When the (100) surface plane of NiZrGe<sub>2</sub> in Pmn2<sub>1</sub>, #31 (3.9 Å film) is calculated with SevenNet-0 (machine-learned potential), the surface energy γ is 1.07 J m⁻².

When the (100) surface plane of AlInGaN<sub>3</sub> in C2/m, #12 (15.0 Å film) is calculated with DFT-LDA (remark: doubtful: it includes the strain energy of another functional's geometry), the surface energy γ is 2.27 J m⁻².

We ran DFT (PBE) on the (010) surface plane of SnSrS<sub>3</sub> in Pnma, #62 (3.9 Å film) (remark: doubtful: it includes the strain energy of another functional's geometry) and found that its surface energy γ is 0.14 J m⁻².

We ran EAM (force field) on the (010) surface of WMo3 in Cmmm (4.4 Å film) and found that its surface energy γ is 2.26 J m⁻².

When the (11-20) surface plane of BiLiO<sub>3</sub> in R-3c, #167 (10.8 Å film) is calculated with MACE-MPA-0 (machine-learned potential), the surface energy γ is 0.82 J m⁻².

We ran PET-MAD-S 1.6 (machine-learned potential) on the (110) surface plane of zinc-blende AlP in F-43m, #216 (7.8 Å film) and found that its surface energy γ is 0.98 J m⁻².

When the (010) surface of Na2S in Pnma (10.8 Å film) is calculated with DFT (PBE), the surface energy γ is 0.41 J m⁻².

When the (100) surface plane of columbite TiO<sub>2</sub> (6.8 Å film) is calculated with DFT-LDA, the surface energy γ is 1.63 J m⁻². When TiO2 (rutile, P42/mnm) is measured, the mean surface energy is 2.2 J/m² (surface enthalpy).